Q: What does r2SCAN give for lanthanum diffusing by the vacancy mechanism in orthorhombic MoN (Pnma, orthorhombic) (substituting for Mo, with an Mo vacancy partner, cell setting b < c < a) (remark: a structure wasn't relaxed in its final electronic state)?
A: The Q_Bader(La), lowest-energy state is 1.70 e, the m_La, lowest-energy state is 0 μB, the ΔV_rel (ground state) is 8.3 Å3, the shortest La-N distance in the lowest-energy state is 2.25 angstrom and the shortest La-Mo distance in the lowest-energy state is 2.79 angstrom.

Q: What does r2SCAN give for lanthanum diffusing by the vacancy mechanism in cubic IrAl (Pm-3m, cubic) (substitutional on the Al site, paired with V_Al)?
A: The Q_Bader(La), lowest-energy state is 1.25 e, the m_La, lowest-energy state is 0 μB, the ΔV_rel (ground state) is 13.3 Å3, the shortest La-Ir distance in the lowest-energy state is 2.69 angstrom and the shortest La-Al distance in the lowest-energy state is 3.07 angstrom.

Task: estimate the r2SCAN result for amorphous TaB2 with one added La atom (optimized from starting points in the largest free-volume pockets, avg. over sites) (remark: a learned potential made the glass).
Answer: q_Bader(La) at the energy minimum 1.28 e, Bader volume of La at rest 17.5 Å3, local magnetic moment of La in the relaxed position 0 μB and nearest-neighbour distance from La at its equilibrium position 2.52 angstrom

Task: estimate the r2SCAN result for lanthanum diffusing by the vacancy mechanism in cubic Ta (Im-3m, cubic) (substitutional on the Ta site, paired with V_Ta).
Answer: QB(La, TS) from Bader charge analysis 0.37 e, magnetic moment of La at the transition state 0 μB, saddle-point relaxation volume 1.8 Å3 and d_min(La-Ta) at the TS 2.86 angstrom

Q: What does r2SCAN give for amorphous SrTiO3 with one added La atom (charge state +3, averaged over cells) (remark: a learned potential made the glass)?
A: The Bader atomic charge of La at the TS of the hop is 2.08 e, the total spin moment at the transition state (TS) of the hop is 0.0 μB, the closest-atom distance from La in the transition-state configuration for migration is 2.18 angstrom and the strain energy of the glass at the transition state of migration is 7.46 eV.

Q: What does r2SCAN give for a substitutional lanthanum impurity at the tantalum site (La_Ta) in hexagonal TaN (P-62m, hexagonal) (energetically preferred site among the inequivalent ones)?
A: The q_Bader(La) is 1.24 e, the local magnetic moment on La is 0 μB, the V_rel is 8.6 Å3 and the minimum La-N distance is 2.28 angstrom.